HISS predicts that Zr2Hf6C4N [#12] has an energy relative to the composition-weighted average of Hf8C4N and Zr8C4N in their R-3m forms of -1.739 meV/atom.